## amorphous Al2O3 with 7.2 OH per nm², reaction AlMe3 → AlMe2* + Me* (AlMe3 = trimethylaluminium) at a full inhibitor layer of acetic acid (bound by AcOH + OH* → C2H3O2* + H2O; 5.4 per nm²), less one molecule per cell,, 1.11 nm² cell, gas at 10 Pa
transition-state theory on ωB97M-V//r2SCAN+rVV10 results
remark: not checked against measurements; from a constrained structure, not a true saddle; one patch of a glass that a learned potential made; the reference layer relaxed to a lower form; the slab has a lower form; with estimated vibrations
lg(k/s⁻¹) for the reaction starting from the adsorbed state, 250 °C: -11.7

## amorphous SiO$_2$ with 4.1 OH per 100 Å² of surface, reaction O-H* + HfCpCl3 → O-HfCl3* + CpH (HfCpCl3 = trichloro(cyclopentadienyl)hafnium) at a full inhibitor layer of acetic acid (bound by AcOH + OH* → C2H3O2* + H2O; 3.4 per nm²), in-plane cell area 1.45 nm², pressure of the gas 10 Pa
transition-state theory on optB88-vdW//r2SCAN+rVV10 results
remark: not checked against measurements; one patch of a glass that a learned potential made; the slab has a lower form; with estimated vibrations
lg(k/s⁻¹) for the reaction starting from the adsorbed state, 250 °C: -9.3

## clean W(110) surface, reaction Mo(C6H6)2 → Mo(C6H6)* + C6H6*, in-plane cell area 1.13 nm², pressure of the gas 10 Pa
transition-state theory on optB88-vdW//r2SCAN+rVV10 results
remark: r2SCAN+rVV10 missed its lab check on sticking probabilities; a higher saddle may lie on the way; crowded by its periodic images; the adsorbed molecule has a nearly broken bond; with estimated vibrations
lg(k/s⁻¹) for the reaction starting from the adsorbed state, 250 °C: 1.0

## amorphous HfO$_2$ with 6.7 OH per 100 Å² of surface, reaction [C2H2N3]* + Hf(NMe2)4 → NMe2* + [C2H2N3]Hf(NMe2)3* (Hf(NMe2)4 = tetrakis(dimethylamido)hafnium) at a full inhibitor layer of 1,2,4-triazole (bound by triazole + OH* → C2H2N3* + H2O; 4.2 per nm²), in-plane cell area 1.19 nm², pressure of the gas 10 Pa
transition-state theory on ωB97M-V//r2SCAN+rVV10 results
remark: not checked against measurements; an unconfirmed saddle; one patch of a glass that a learned potential made; with estimated vibrations
lg(k/s⁻¹) for the reaction starting from the adsorbed state, 250 °C: 1.1

## a-Si$_3$N$_4$ with 4.3 NH$_2$/nm² and 4.3 NH/nm², reaction Mo(CO)6 → MoC6O6(NH2)* (in which the surface's Si-N bond parts, with what it took from the surface in brackets) at a full inhibitor layer of acetic acid (bound by AcOH + NH2* → C2H3O2* + NH3; 4.3 per nm²), less one molecule per cell,, in-plane cell area 1.16 nm², pressure of the gas 10 Pa
transition-state theory on rev-vdW-DF2//r2SCAN+rVV10 results
remark: not checked against measurements; its edge-sharing tetrahedra may be unusually reactive; one patch of a glass that a learned potential made; the slab has a lower form; with estimated vibrations
lg(k/s⁻¹) for the reaction starting from the adsorbed state, 250 °C: -2.5